| Compound | Symmetry | Case | Theory | Remark | Result |
|---|---|---|---|---|---|
| Li8HfO6 | R-3 | - | HSE06 | - | calculated VBM–CBM gap 7.19 eV |
| monoclinic ordered Hf$_{0.25}$Zr$_{0.5}$Ti$_{0.25}$O$_2$ | Pm | +1% strain along [001], no Poisson relaxation | PBEsol | doubtful | hole effective mass (harmonic mean over directions) 2.622 m₀ |
| Sr2HfZrO6 | C2/m | - | r²SCAN | - | crystallographic density D$_x$ 6.519 g/cm³; average nearest-neighbor distance 2.164 Å; unit-cell parameter a 10.02 Å; unit-cell parameter b 5.803 Å; cell length c 5.824 Å; cell angle beta (conventional cell) 125.5 degrees |
| cubic perovskite NbSrO$_3$ | Pm$\bar{3}$m | -0.75% equibiaxial strain in (110) | PBE | - | electronic density of states near the Fermi level (within about 0.2 eV) 0.245 states/eV per atom; E$_{strained}$ − E$_{unstrained}$ 1.505 meV/atom; average in-plane normal stress (+ tensile, − compressive) -2.227 GPa |
| LuNiBi | F-43m | on the lattice of LuNiSb | PBEsol | - | bulk modulus 127 GPa |
| monoclinic ordered Si$_{0.5}$Ge$_{0.375}$Sn$_{0.125}$ | Pm | (001) biaxial strain, ε$_∥$ = +2%, ε$_⊥$ = 0 | HSE06 | doubtful: the step to a band edge, which was taken from another method's bands, may not hold here | calculated VBM–CBM gap 0.68 eV |
| Nb2CGa MAX phase | P63/mmc | - | PBEsol | - | electronic density of states near the Fermi level (within about 0.2 eV) 0.428 states/eV per atom |
| monoclinic tantalum pentoxide | Cm | - | PBE | - | electron effective mass m* 2.28 m₀ |